Simulation summary

We ran HSE06 on r2SCAN+rVV10 geometries on Sc,Mo-codoped polar orthorhombic ZrO$_2$ (Pca2₁) with 6.25% Sc and 3.12% Mo on the cation sites (zero external stress, single Zr$_{29}$Sc$_2$MoO$_{64}$ SQS cell, concerted ferroelectric switching by O migration across the cation layers via Pbcm) (remark: not checked against measurements) and found that its polarization reversal barrier is 161.0 meV per formula unit.
We ran HSE06 ΔSCF on r2SCAN+rVV10 geometries on a C atom (bonded to 2 H, O and C; one of 5 alike) of intact adsorbed Ta(OEt)5 on hydroxyl-terminated α-Al$_2$O$_3$(0001) at a bridging OH coverage of 15.3 nm⁻² (surface coverage 0.73 nm⁻²) (remark: its lab check passed, but had no case like this) and found that its C 1s core-level binding energy (CLBE, from the surface's pre-adsorption vacuum level, aligned to one measured peak) is 290.75 eV.